First-principles data

Within r2SCAN+rVV10, a nanosheet of V2S3Se (in-plane εxx = εyy = +1%) (remark: doubtful) is found to have a conduction band minimum below the vacuum level of 5.51 eV. A nanosheet of GaAsP2 (uniaxial ε = -0.75% along the shortest lattice translation) was studied in DFT (PBEsol) (remark: doubtful), where its conduction band minimum below the vacuum level equals 5.08 eV. A nanosheet of Cr2F3Cl3 (uniaxial strain of +2.4% in the sheet plane, transverse to the shortest primitive vector) was studied in r2SCAN meta-GGA (remark: doubtful), where its conduction band minimum below the vacuum level equals 5.35 eV. Within HSE06 hybrid DFT, a nanosheet of TiHf2S6 is found to have a conduction band minimum below the vacuum level of 5.25 eV. Within HSE06@PBE, a nanosheet of Al2SeS (remark: doubtful) is found to have a conduction band minimum below the vacuum level of 3.75 eV. Within DFT (PBE), a nanosheet of BiSbSTe2 (remark: doubtful) is found to have a conduction band minimum below the vacuum level of 4.19 eV. A nanosheet of lead(II) selenide was studied in DFT (PBEsol), where its conduction band minimum below the vacuum level equals 3.29 eV. Within DFT (PBE), a nanosheet of SnTiS4 (in-plane εxx = εyy = +2.4%) is found to have a conduction band minimum below the vacuum level of 6.35 eV.